Calculated properties

Crystal  Space group  Theory  Mean Bader basin volume (Cs) [Å³]  Mean Bader basin volume (Ag) [Å³]  Mean Bader basin volume (Pu) [Å³]  Mean Bader basin volume (Cl) [Å³]
Cs3Ag2PuCl9  P-3m1  r2SCAN+U  39.1  18.3  18.8  31.9